Simulation summary

| Formula | Symmetry | Method | Result | measured |
|---|---|---|---|---|
| ZrTiV2O6 | R3, #146 | r2SCAN+U | calculated density 5.00 g/cm3; energy above the convex hull of competing phases 37 meV/atom | - |
| LaPb3O | P4/nmm, #129 | r²SCAN | calculated density 9.48 g/cm3; energy above the convex hull of competing phases 31 meV/atom; E_coh per atom 4.42 eV atom⁻¹; density of states at the Fermi level 0.33 per eV per atom | - |
| CaNiCo2O6 | P63/m, #176 | r²SCAN | calculated density 4.66 g/cm3; energy above the convex hull of competing phases 12 meV/atom; E_coh per atom 5.01 eV atom⁻¹ | - |
| diamond cubic Si | Fd-3m | r²SCAN | calculated density 2.31 g/cm3; energy above the convex hull of competing phases 0 meV/atom; E_coh per atom 4.67 eV atom⁻¹ | density = 2.3 g/cm³ (298 K, rounded value), cohesive energy = 455.6 kJ/mol (heat of sublimation) |
| LiNiSbO4 | Pmc21, #26 | r2SCAN+U | calculated density 5.62 g/cm3; energy above the convex hull of competing phases 73 meV/atom | - |
| ReMn3Al5Si3 | P4mm | r²SCAN | calculated density 6.13 g/cm3; energy above the convex hull of competing phases 55 meV/atom; E_coh per atom 4.40 eV atom⁻¹; density of states at the Fermi level 0.13 per eV per atom | - |
| PtSnSe3 | Pnma, #62 | r2SCAN+rVV10 | calculated density 7.81 g/cm3; E_coh per atom 3.95 eV atom⁻¹; density of states at the Fermi level 0.113 per eV per atom | - |
| Co2RhTe4 | Fd-3m | r²SCAN | calculated density 7.98 g/cm3; energy above the convex hull of competing phases 114 meV/atom; E_coh per atom 3.57 eV atom⁻¹; density of states at the Fermi level 0.58 per eV per atom | - |
| CdSi5As2 | P-4m2, #115 | r2SCAN+rVV10 | calculated density 3.83 g/cm3; E_coh per atom 3.98 eV atom⁻¹ | - |
| Be2Si2C3 | I-4m2, #119 | r²SCAN | calculated density 2.98 g/cm3; energy above the convex hull of competing phases 174 meV/atom; E_coh per atom 5.80 eV atom⁻¹ | - |
| CaAl3 | P63/mmc, #194 | r²SCAN | calculated density 2.48 g/cm3; energy above the convex hull of competing phases 11 meV/atom; E_coh per atom 3.48 eV atom⁻¹; density of states at the Fermi level 0.40 per eV per atom | - |
| VMn3 | Immm | r²SCAN | calculated density 6.30 g/cm3; energy above the convex hull of competing phases 20 meV/atom; E_coh per atom 3.69 eV atom⁻¹; density of states at the Fermi level 0.65 per eV per atom | - |
| K6Ta3Nb3O12(BO3)4 | Pmc21, #26 | r²SCAN | calculated density 4.68 g/cm3; energy above the convex hull of competing phases 0 meV/atom; E_coh per atom 6.34 eV atom⁻¹ | - |
| Mg2NbO2F3 | Pmn21, #31 | r²SCAN | calculated density 4.37 g/cm3; energy above the convex hull of competing phases 11 meV/atom; E_coh per atom 5.62 eV atom⁻¹ | - |
| Ni5Ge3 | P63/mcm, #193 | r²SCAN | calculated density 8.65 g/cm3; energy above the convex hull of competing phases 82 meV/atom; E_coh per atom 4.55 eV atom⁻¹; density of states at the Fermi level 0.42 per eV per atom | - |
| Sc2Fe3Co | P4332, #212 | r²SCAN | calculated density 6.05 g/cm3; energy above the convex hull of competing phases -18 meV/atom; E_coh per atom 4.71 eV atom⁻¹; density of states at the Fermi level 0.35 per eV per atom | - |
| Mg2IrTcO6 | R3, #146 | r²SCAN | calculated density 6.89 g/cm3; energy above the convex hull of competing phases 75 meV/atom; E_coh per atom 5.29 eV atom⁻¹; density of states at the Fermi level 0.31 per eV per atom | - |
| Hg2PoSe | I-42d, #122 | r2SCAN+rVV10 | calculated density 8.61 g/cm3; energy above the convex hull of competing phases 34 meV/atom; E_coh per atom 1.77 eV atom⁻¹; density of states at the Fermi level 0.01 per eV per atom | - |
| TiWO2 | Pmn21, #31 | r²SCAN | calculated density 9.04 g/cm3; E_coh per atom 6.84 eV atom⁻¹; density of states at the Fermi level 0.368 per eV per atom | - |
| RhCu3Be4 | Im-3m, #229 | r²SCAN | calculated density 6.93 g/cm3; energy above the convex hull of competing phases 21 meV/atom; E_coh per atom 4.31 eV atom⁻¹; density of states at the Fermi level 0.40 per eV per atom | - |
| Cs2SrO2 | Ibam | r²SCAN | calculated density 4.75 g/cm3; energy above the convex hull of competing phases 96 meV/atom; E_coh per atom 3.53 eV atom⁻¹ | - |
| Ba2CaBi2 | Pnma, #62 | r2SCAN+rVV10 | calculated density 5.69 g/cm3; energy above the convex hull of competing phases 7 meV/atom; E_coh per atom 3.50 eV atom⁻¹ | - |
| Ca5IBr4F5 | P4/n, #85 | r2SCAN+rVV10 | calculated density 3.91 g/cm3; energy above the convex hull of competing phases 3 meV/atom; E_coh per atom 4.80 eV atom⁻¹ | - |
| Pb4Sn2TaAsO13 | Pc, #7 | r²SCAN | calculated density 8.82 g/cm3; energy above the convex hull of competing phases 36 meV/atom; E_coh per atom 4.93 eV atom⁻¹ | - |